* amorphous HfO2 with 6.7 OH groups/nm², surface Hf atom (bonded to 6 O, and to O of the adsorbate; 3.3 Å below the adsorbate-free surface's top heavy atom) beside intact adsorbed benzaldehyde, at a coverage of 0.84/nm²: r2SCAN ΔSCF on r2SCAN+rVV10 geometries (remark: its lab check passed, but had no case like this; one small patch, and a learned potential made the glass; less sure for a transition metal in a compound) XPS chemical shift of Hf 4f7/2 from the substrate component 0.27 eV, Hf 4f7/2 XPS shift due to initial-state effects, measured from the substrate's own peak 0.20 eV, core-hole screening contribution to the Hf 4f7/2 BE shift relative to the substrate signal 0.07 eV
* a-SiO2 (4.1 Si-CH3/nm²), Hf atom (in Cl3Hf; bonded to 3 Cl, and to O of the surface) of reacted HfCl4 (split into Cl3Hf (on O) and Cl (on Si)), at a coverage of 0.69/nm²: HSE06 ΔSCF on r2SCAN+rVV10 geometries (remark: not checked against measurements; one small patch, and a learned potential made the glass; other products may be lower; less sure for a transition metal in a compound) Hf 4f7/2 binding energy shift relative to Hf bonded to 4 Cl in gas-phase HfCl4 -1.50 eV